Calculated properties

FeNi7 (Fm-3m), with the lattice vectors of FePd7
functional: HSE06
density of states within about 0.2 eV of the Fermi level: 0.548 states/eV per atom
spin polarisation near the Fermi level: -47.79 %
largest spin moment on one atom: 3.577 μB

RuP4 (C2221)
functional: OFR2
hole mass (harmonic mean over directions): 0.398 m_e

K3P (P63/mmc), biaxial ε∥ = +3.6%, (0001) plane
functional: PET-OMat-S (machine-learned potential)
volume: 39 Å³ per atom

LuNbO4 (C2/m)
functional: r2SCAN
lowest optical phonon at the zone centre (negative if imaginary): 36.53 cm⁻¹
mean electronic relative permittivity: 4.055
long-wavelength refractive index (mean over directions): 2.014

Ti5Mo4Al (P4/mmm)
functional: MACE-MPA-0 (machine-learned potential)
elastic constant C11: 207.6 GPa
elastic constant C12: 99.09 GPa
elastic constant C13: 107.4 GPa
elastic constant C33: 157.9 GPa
elastic constant C44: -0.40 GPa

Ti4Ru4C3N (I4mm)
functional: MACE-MPA-0 (machine-learned potential)
remark: without LO-TO splitting
highest zone-center phonon frequency: 614 cm⁻¹

In5AlAs2Sb4 (P3m1), biaxial ε∥ = -2%, (0001) plane
functional: PBEsol
remark: without LO-TO splitting
highest zone-center phonon frequency: 336 cm⁻¹

CaAg4Zn2 (I4/mmm)
functional: r2SCAN
resistivity from phonons at 300 K (in the basal plane): 12.73 μΩ cm
resistivity from phonons at 300 K (along c): 10.85 μΩ cm
electron-phonon coupling constant λ: 0.382
electrons' mean free path at 300 K: 10.98 nm